{"formula": "hexagonal InSn3(0001) surface", "sg": "P6_3/mmc", "case": "8.2 Å film", "xc": "PBEsol", "average nearest-neighbor distance ⟨dNN⟩ [Å]": 3.218, "extent of the slab's atomic coordinates along the surface normal [Å]": 5.570, "separation of the closest pair of atoms [Å]": 3.186}
{"formula": "monoclinic PdSnS4", "sg": "P2/m", "case": "two-dimensional crystal, 2 layers", "xc": "HSE06+D3", "average nearest-neighbor distance ⟨dNN⟩ [Å]": 2.409, "z_max − z_min of the atomic positions [Å]": 8.511, "mean spacing of neighbouring layers [Å]": 5.717}
{"formula": "tetragonal PtNi8(100) surface", "sg": "I4/mmm", "case": "3.7 Å film", "xc": "PBEsol", "average nearest-neighbor distance ⟨dNN⟩ [Å]": 2.344, "extent of the slab's atomic coordinates along the surface normal [Å]": 2.314, "separation of the closest pair of atoms [Å]": 2.259}
{"formula": "RuB", "case": "(10-10)-oriented film, about 12 Å thick, with P for the outermost B", "xc": "PBEsol", "average nearest-neighbor distance ⟨dNN⟩ [Å]": 2.152, "z_max − z_min of the atomic positions [Å]": 12.27, "first-neighbor distance from a substitutional site to the film's host atoms [Å]": 2.388}
{"formula": "trigonal GaBAs2(11-20) surface", "sg": "P3m1", "case": "11.0 Å film", "xc": "HSE06", "average nearest-neighbor distance ⟨dNN⟩ [Å]": 2.153, "extent of the slab's atomic coordinates along the surface normal [Å]": 10.08, "separation of the closest pair of atoms [Å]": 2.022}
{"formula": "InGaAlP3", "sg": "Cc", "case": "(010) surface, 5.9 Å film", "xc": "HSE06", "average nearest-neighbor distance ⟨dNN⟩ [Å]": 2.368, "extent of the slab's atomic coordinates along the surface normal [Å]": 4.275, "separation of the closest pair of atoms [Å]": 2.310}
{"formula": "hexagonal ZrIrP(10-10) surface", "sg": "P-62m", "case": "11.0 Å film", "xc": "r2SCAN", "average nearest-neighbor distance ⟨dNN⟩ [Å]": 2.449, "extent of the slab's atomic coordinates along the surface normal [Å]": 10.02, "separation of the closest pair of atoms [Å]": 2.285}
{"formula": "monoclinic Na2ThAg2Se4(001) surface", "sg": "C2/m", "case": "20.8 Å film", "xc": "HSE06", "average nearest-neighbor distance ⟨dNN⟩ [Å]": 2.770, "extent of the slab's atomic coordinates along the surface normal [Å]": 18.82, "separation of the closest pair of atoms [Å]": 2.605}
{"formula": "monoclinic CaP4(010) surface", "sg": "P2_1/c", "case": "10.3 Å film", "xc": "HSE06", "average nearest-neighbor distance ⟨dNN⟩ [Å]": 2.271, "extent of the slab's atomic coordinates along the surface normal [Å]": 8.585, "separation of the closest pair of atoms [Å]": 2.006}
{"formula": "tetragonal AgCuIn2Se4(100) surface", "sg": "I-42m", "case": "11.8 Å film", "xc": "r2SCAN", "average nearest-neighbor distance ⟨dNN⟩ [Å]": 2.465, "extent of the slab's atomic coordinates along the surface normal [Å]": 12.47, "separation of the closest pair of atoms [Å]": 2.340}
{"formula": "tetragonal CaLaCo4P4(101) surface", "sg": "P4/mmm", "case": "10.6 Å film", "xc": "r2SCAN", "average nearest-neighbor distance ⟨dNN⟩ [Å]": 2.318, "extent of the slab's atomic coordinates along the surface normal [Å]": 9.904, "separation of the closest pair of atoms [Å]": 2.085}
{"formula": "tetragonal Mg5Sc4(100) surface", "sg": "I4/mmm", "case": "9.4 Å film", "xc": "r2SCAN", "average nearest-neighbor distance ⟨dNN⟩ [Å]": 3.049, "extent of the slab's atomic coordinates along the surface normal [Å]": 7.765, "separation of the closest pair of atoms [Å]": 3.001}
{"formula": "monoclinic Na4GaI5(110) surface", "sg": "C2/m", "case": "8.6 Å film", "xc": "HSE06", "average nearest-neighbor distance ⟨dNN⟩ [Å]": 3.028, "extent of the slab's atomic coordinates along the surface normal [Å]": 7.943, "separation of the closest pair of atoms [Å]": 2.940}
{"formula": "tetragonal RuPtNi2(110) surface", "sg": "P4/mmm", "case": "11.2 Å film", "xc": "r2SCAN", "average nearest-neighbor distance ⟨dNN⟩ [Å]": 2.512, "extent of the slab's atomic coordinates along the surface normal [Å]": 9.457, "separation of the closest pair of atoms [Å]": 2.446}
{"formula": "tetragonal Sn4PSe3(100) surface", "sg": "I4/mmm", "case": "14.5 Å film", "xc": "r2SCAN", "average nearest-neighbor distance ⟨dNN⟩ [Å]": 2.779, "extent of the slab's atomic coordinates along the surface normal [Å]": 11.71, "separation of the closest pair of atoms [Å]": 2.550}
{"formula": "monoclinic Ca2AgGaN(010) surface", "sg": "P2_1/m", "case": "7.2 Å film", "xc": "r2SCAN", "average nearest-neighbor distance ⟨dNN⟩ [Å]": 2.217, "extent of the slab's atomic coordinates along the surface normal [Å]": 5.815, "separation of the closest pair of atoms [Å]": 1.857}